Calculated properties

formula	space group	system	theory	γ_surf [J/m2]
zinc vanadium oxide Zn3V2O8	Cmce	(010) surface	DFT-r2SCAN	0.75
Cl4CsGa2LiS2 (010) surface	C2/c	-	DFT-r2SCAN	0.06